| Formula | Case | Method | Remark | NQCC C_Q for ¹⁷O [MHz] |
|---|---|---|---|---|
| low-density non-crystalline InGaZnO4 (mass density 5.24 g/cm³) | O atom (bonded to 1 In, 1 Ga and 1 Zn at 1.80 to 2.19 Å), pristine, quenched model 5 | HSE06 on r²SCAN geometries | such values missed their lab check; a learned potential made the glass | -3.61 |